bare Ru(0001) versus methylated amorphous SiO2 (a model of SiOCH), with 2.8 Si-CH3 and 1.4 OH per nm², initial uptake of bis(ethylcyclopentadienyl)ruthenium after the inhibitor methoxytrimethylsilane (100 Pa; a layer with a one-molecule gap in each cell wherever it stays), precursor at 10 Pa | transition-state theory on rev-vdW-DF2//r2SCAN+rVV10 (no better than guessing on published processes) (remark: this method missed its lab check on sticking probabilities; first steps on ideal surfaces, not a film's selectivity; one patch of a glass that a learned potential made; the slab may have a lower form; this approach missed its lab check on selectivity; uptake on Ru(0001) is rough; uptake on SiOCH may be too high) | log10 of the uptake rate ratio of Ru(0001) to SiOCH at 250 °C 13.6 | log10 of the uptake rate ratio of Ru(0001) to SiOCH at 350 °C 10.7
amorphous In-Zn-O with In:Zn = 1:5, Zn atom (bonded to 4 O at 1.88 to 2.12 Å), non-defective cell, melt-quench realization 1 | r2SCAN meta-GGA (remark: such values missed their lab check; a learned potential made the glass) | ⁶⁷Zn quadrupolar coupling constant C_Q 30.2 MHz | asymmetry ηQ of the quadrupole coupling tensor 0.47
first transition state in the aqueous oxidation of the Si-Si bond of SiH2(OH)-SiH2F (a cluster model of silicon) by H2O2, 3 further explicit waters, etchant at 1 mol/L, multistep oxidation; at this point: Si-O forms and H transfer | ωB97M-V/SMD//B3LYP-D4 | WBI(Si–Si_leaving) 0.93 | IAO charge on the central Si atom 0.78 e | partial charge on the leaving silicon from intrinsic atomic orbital analysis 0.87 e
w-GaN:Sc with Sc at 25% of cation sites, (0001)-oriented film at +3% biaxial strain, single Ga36Sc12N48 special quasirandom structure, monodomain | DFT (PBEsol) (remark: not checked against measurements) | e33 2.38 C m⁻² | e31 -0.32 C m⁻² | e15 -0.11 C m⁻² | effective piezoelectric stress coefficient e31,f of a clamped film -1.57 C m⁻²